Computed values

| crystal | symmetry | system | method | remark | V/N [Å^3/atom] |
|---|---|---|---|---|---|
| AlGaV6 | P-4m2 | ε_biax = -0.5% in the (001) plane | PET-OMat-S (machine-learned potential) | - | 13.8 |
| Hf2NbSe2Te4 | P3m1 | - | optPBE-vdW | - | 29.5 |
| AgRu7 | Fm-3m | - | r²SCAN | - | 14.0 |
| CoMgNi3O8 | R-3m | ε_biax = +3% in the (11-20) plane | PET-OMAD-S (machine-learned potential) | - | 10.5 |
| GaInSe3 | P63/mmc | - | MACE-MPA-0 (machine-learned potential) | - | 25.6 |
| SiSm2Zn | P4/mmm | - | r²SCAN | - | 24.5 |
| C3N4Zr7 | R-3m | uniaxial strain ∥ [11-20]: -0.5% | GGA-PBEsol | - | 12.2 |
| O4PW | Cmcm | at 15 GPa | GGA-PBEsol | doubtful: the cells may be in different spin or electronic states, so their differences needn't come from the stated change | 9.8 |